DFT results

Task: estimate the HSE06 on r²SCAN geometries result for an O atom (bonded to 2 In and 1 Ga; 2.90 Å from the defect) at an O vacancy (charge +2; the missing O was bonded to 3 In and 1 Ga; nearest metals In at 2.2 Å, In at 2.4 Å, Ga at 2.6 Å, In at 2.8 Å and In at 3.8 Å) in amorphous In-Ga-Zn oxide (In:Ga:Zn = 4:1:1) (remark: such values missed their lab check; a learned potential made the glass).
Answer: ¹⁷O quadrupolar coupling constant C_Q 4.14 MHz

Q: What does LAK on r²SCAN geometries give for an O atom (bonded to 3 Zn; 3.76 Å from the defect) at an O vacancy (charge 0; the missing O was bonded to 1 In, 1 Ga and 2 Zn; nearest metals Ga at 1.6 Å, Zn at 1.7 Å, In at 2.4 Å, Zn at 2.6 Å and Zn at 3.3 Å) in amorphous oxide with a metal composition of In:Ga:Zn = 1:1:4 (remark: such values missed their lab check; a learned potential made the glass)?
A: The ¹⁷O quadrupolar coupling constant C_Q is -3.59 MHz.

Task: estimate the DFT (r2SCAN) result for an O atom (bonded to 1 Ga and 3 Zn; 3.00 Å from the defect) at an O vacancy holding one H (charge +1; as H on metal; the missing O was bonded to 2 In and 2 Zn; nearest metals Zn at 2.0 Å, Zn at 2.0 Å, In at 2.1 Å, Zn at 3.2 Å and Ga at 3.3 Å) in melt-quenched amorphous InGaZnO₄ (quench rate 270 K/ps) (remark: such values missed their lab check; a learned potential made the glass; includes a lasting rearrangement of the glass).
Answer: ¹⁷O quadrupolar coupling constant C_Q -3.40 MHz and ηQ 0.28

Q: What does LAK on r²SCAN geometries give for an O atom (of a hydroxyl; neighbours Ga at 1.95 Å (which has 5 O), In at 2.37 Å (4 O), In at 2.39 Å (6 O); H at 0.983 Å; 0.98 Å from the defect) at interstitial H (charge -1; as a hydroxyl; nearest metals Ga at 2.5 Å, In at 2.7 Å, Ga at 2.8 Å, In at 3.1 Å and Ga at 3.3 Å) in amorphous In-Ga-O with In:Ga = 1:1 (remark: such values missed their lab check; a learned potential made the glass; it may ionize in a larger cell; metals trap two of the electrons, and in HSE06 such forms are almost never as stable as charge +1; includes a lasting rearrangement of the glass)?
A: The ¹⁷O quadrupolar coupling constant C_Q is -5.17 MHz and the ηQ is 0.53.

Task: estimate the HSE06 on r²SCAN geometries result for an O atom (bonded to 4 Zn at 1.85 to 2.00 Å) in amorphous oxide with a metal composition of In:Ga:Zn = 1:2:1 (defect-free, quenched sample 4) (remark: such values missed their lab check; a learned potential made the glass).
Answer: ¹⁷O quadrupolar coupling constant C_Q -2.06 MHz

Task: estimate the LAK on r²SCAN geometries result for an O atom (bonded to 3 In and 1 Zn; 2.72 Å from the defect) at an O vacancy holding two H (charge +2; as one H on metal and a hydroxyl; the missing O was bonded to 4 In and 1 Zn; nearest metals Zn at 2.0 Å, In at 2.3 Å, In at 2.6 Å, In at 2.7 Å and In at 2.8 Å) in amorphous In-Zn-O with In:Zn = 5:1 (remark: such values missed their lab check; a learned potential made the glass).
Answer: ¹⁷O quadrupolar coupling constant C_Q 1.08 MHz

Task: estimate the DFT (r2SCAN) result for an O atom (bonded to 3 Ga; 2.49 Å from the defect) at an O vacancy holding two H (charge +2; as one H on metal and a hydroxyl; the missing O was bonded to 1 In and 2 Ga; nearest metals Ga at 1.6 Å, Ga at 2.0 Å, In at 2.6 Å, Ga at 3.2 Å and Ga at 3.3 Å) in amorphous oxide with a metal composition of In:Ga:Zn = 1:4:1 (remark: such values missed their lab check; a learned potential made the glass).
Answer: ¹⁷O quadrupolar coupling constant C_Q 5.98 MHz and ηQ 0.71

Q: What does DFT (r2SCAN) give for an O atom (bonded to 4 Zn; 3.36 Å from the defect) at an O vacancy (charge 0; the missing O was bonded to 4 Zn; nearest metals Zn at 1.4 Å, Zn at 1.7 Å, Zn at 2.1 Å, Zn at 2.5 Å and Zn at 3.6 Å) in amorphous In-Zn-O with In:Zn = 1:5 (remark: such values missed their lab check; a learned potential made the glass; the sign means little, as η is near 1)?
A: The ¹⁷O quadrupolar coupling constant C_Q is 3.68 MHz and the ηQ is 0.99.

Q: What does LAK on r²SCAN geometries give for an O atom (bonded to 2 In and 1 Ga; 2.35 Å from the defect) at interstitial H (charge -1; as a hydroxyl; nearest metals In at 2.6 Å, In at 2.6 Å, Ga at 2.7 Å, Zn at 2.8 Å and In at 3.1 Å) in amorphous oxide with a metal composition of In:Ga:Zn = 3:1:2 (remark: such values missed their lab check; a learned potential made the glass; it may ionize in a larger cell; metals trap two of the electrons, and in HSE06 such forms are almost never as stable as charge +1)?
A: The ¹⁷O quadrupolar coupling constant C_Q is 4.47 MHz.

Q: What does HSE06 on r²SCAN geometries give for an O atom (bonded to 3 Ga; 2.90 Å from the defect) at interstitial H (charge -1; as H on metal; nearest metals Zn at 1.6 Å, Ga at 2.2 Å, Ga at 2.4 Å, Ga at 2.9 Å and Ga at 3.0 Å) in amorphous Ga-Zn-O with Ga:Zn = 1:1 (remark: such values missed their lab check; a learned potential made the glass; usually not the lowest form at this charge)?
A: The ¹⁷O quadrupolar coupling constant C_Q is 5.51 MHz.

Task: estimate the DFT (r2SCAN) result for an O atom (neighbours Zn at 2.00 Å (which has 4 O), In at 2.08 Å (5 O), Zn at 2.10 Å (4 O), In at 2.13 Å (6 O); 3.52 Å from the defect) at interstitial H (charge -1; as H on metal; nearest metals Zn at 1.7 Å, In at 2.0 Å, In at 2.6 Å, Zn at 3.0 Å and Ga at 3.1 Å) in amorphous oxide with a metal composition of In:Ga:Zn = 5:1:6 (remark: such values missed their lab check; a learned potential made the glass; usually not the lowest form at this charge).
Answer: ¹⁷O quadrupolar coupling constant C_Q 3.28 MHz and ηQ 0.47

Task: estimate the HSE06 on r²SCAN geometries result for an O atom (bonded to 1 Ga and 2 Zn; 3.33 Å from the defect) at an O vacancy (charge +2; the missing O was bonded to 3 Ga; nearest metals Ga at 1.7 Å, Ga at 1.9 Å, Zn at 3.1 Å, Zn at 3.3 Å and Ga at 3.4 Å) in amorphous oxide with a metal composition of In:Ga:Zn = 1:3:2 (remark: such values missed their lab check; a learned potential made the glass; includes a lasting rearrangement of the glass).
Answer: ¹⁷O quadrupolar coupling constant C_Q 4.50 MHz

Q: What does LAK on r²SCAN geometries give for an O atom (bonded to 1 In, 2 Ga and 1 Zn at 1.89 to 2.45 Å) in amorphous oxide with a metal composition of In:Ga:Zn = 2:2:1 (defect-free, quenched sample 4) (remark: such values missed their lab check; a learned potential made the glass)?
A: The ¹⁷O quadrupolar coupling constant C_Q is 3.57 MHz.

Task: estimate the DFT (r2SCAN) result for an O atom (bonded to 3 Ga; 3.46 Å from the defect) at an O vacancy (charge 0; the missing O was bonded to 4 Ga; nearest metals Ga at 1.5 Å, Ga at 1.8 Å, Ga at 2.3 Å, Ga at 2.3 Å and Ga at 3.4 Å) in amorphous Ga2O3 (remark: such values missed their lab check; a learned potential made the glass).
Answer: ¹⁷O quadrupolar coupling constant C_Q 5.41 MHz and ηQ 0.56

Q: What does LAK on r²SCAN geometries give for an O atom (bonded to 4 In; 3.67 Å from the defect) at an O vacancy (charge 0; the missing O was bonded to 2 In and 2 Zn; nearest metals In at 1.8 Å, Zn at 2.0 Å, Zn at 2.1 Å, In at 2.4 Å and Zn at 3.2 Å) in amorphous In-Ga-Zn oxide (In:Ga:Zn = 3:1:1) (remark: such values missed their lab check; a learned potential made the glass)?
A: The ¹⁷O quadrupolar coupling constant C_Q is -1.52 MHz.

Q: What does DFT (r2SCAN) give for an O atom (bonded to 1 In and 2 Ga; 2.98 Å from the defect) at an O vacancy holding one H (charge +1; as H on metal; the missing O was bonded to 1 In and 2 Ga; nearest metals Ga at 1.7 Å, In at 2.0 Å, Ga at 2.8 Å, Ga at 2.9 Å and Ga at 3.3 Å) in amorphous oxide with a metal composition of In:Ga:Zn = 2:3:1 (remark: such values missed their lab check; a learned potential made the glass)?
A: The ¹⁷O quadrupolar coupling constant C_Q is -2.97 MHz and the ηQ is 0.59.

Task: estimate the HSE06 on r²SCAN geometries result for an O atom (bonded to 1 In and 3 Zn at 2.00 to 2.12 Å) in amorphous oxide with a metal composition of In:Ga:Zn = 1:1:2 (defect-free, quenched sample 2) (remark: such values missed their lab check; a learned potential made the glass).
Answer: ¹⁷O quadrupolar coupling constant C_Q 4.64 MHz

Q: What does LAK on r²SCAN geometries give for an O atom (neighbours In at 2.07 Å (which has 5 O), In at 2.09 Å (6 O), In at 2.20 Å (6 O); 3.6 Å from the defect) at an O vacancy (charge 0; the missing O was bonded to 2 In, 1 Ga and 1 Zn; nearest metals In at 1.6 Å, In at 2.0 Å, Zn at 2.5 Å, Ga at 2.8 Å and Zn at 3.6 Å) in amorphous oxide with a metal composition of In:Ga:Zn = 5:1:3 (remark: such values missed their lab check; a learned potential made the glass)?
A: The ¹⁷O quadrupolar coupling constant C_Q is 2.96 MHz and the ηQ is 0.58.

Task: estimate the LAK on r²SCAN geometries result for an O atom (neighbours Zn at 1.86 Å (which has 4 O), Zn at 1.91 Å (4 O), Zn at 1.98 Å (4 O); 3.08 Å from the defect) at an O vacancy holding one H (charge +1; as H on metal; the missing O was bonded to 1 In and 3 Zn; nearest metals Zn at 1.9 Å, In at 2.1 Å, Zn at 2.3 Å, Zn at 2.8 Å and Zn at 3.2 Å) in amorphous In-Zn oxide (In:Zn = 1:3) (remark: such values missed their lab check; a learned potential made the glass).
Answer: ¹⁷O quadrupolar coupling constant C_Q -3.96 MHz and ηQ 0.72

Task: estimate the LAK on r²SCAN geometries result for an O atom (bonded to 2 In and 2 Zn; 3.09 Å from the defect) at interstitial H (charge +1; as a hydroxyl; nearest metals In at 2.5 Å, Zn at 2.7 Å, In at 2.8 Å, Ga at 2.9 Å and In at 3.1 Å) in amorphous oxide with a metal composition of In:Ga:Zn = 2:1:2 (remark: such values missed their lab check; a learned potential made the glass).
Answer: ¹⁷O quadrupolar coupling constant C_Q -2.40 MHz

Task: estimate the HSE06 on r²SCAN geometries result for an O atom (bonded to 1 Ga and 3 Zn at 1.90 to 2.14 Å) in amorphous oxide with a metal composition of In:Ga:Zn = 4:2:3 (defect-free, quenched sample 1) (remark: such values missed their lab check; a learned potential made the glass).
Answer: ¹⁷O quadrupolar coupling constant C_Q 3.72 MHz

Q: What does DFT (r2SCAN) give for an O atom (bonded to 3 In; 3.20 Å from the defect) at an O vacancy (charge +2; the missing O was bonded to 2 In and 1 Zn; nearest metals In at 2.1 Å, Zn at 2.2 Å, In at 2.6 Å, In at 3.3 Å and In at 3.4 Å) in amorphous oxide with a metal composition of In:Ga:Zn = 10:1:1 (remark: such values missed their lab check; a learned potential made the glass)?
A: The ¹⁷O quadrupolar coupling constant C_Q is 5.11 MHz and the ηQ is 0.10.

Q: What does LAK on r²SCAN geometries give for an O atom (bonded to 1 In and 2 Ga; 2.54 Å from the defect) at an O vacancy holding two H (charge +2; as one H on metal and a hydroxyl; the missing O was bonded to 1 In and 2 Ga; nearest metals Ga at 1.8 Å, In at 2.1 Å, Ga at 2.2 Å, In at 3.3 Å and Ga at 3.6 Å) in amorphous In-Ga-O with In:Ga = 1:2 (remark: such values missed their lab check; a learned potential made the glass; the structure isn't a minimum in HSE06)?
A: The ¹⁷O quadrupolar coupling constant C_Q is 5.59 MHz.

Q: What does HSE06 on r²SCAN geometries give for an O atom (bonded to 1 Ga and 3 Zn at 1.93 to 2.17 Å) in amorphous Ga-Zn-O with Ga:Zn = 1:5 (defect-free, quenched sample 1) (remark: such values missed their lab check; a learned potential made the glass)?
A: The ¹⁷O quadrupolar coupling constant C_Q is 3.17 MHz.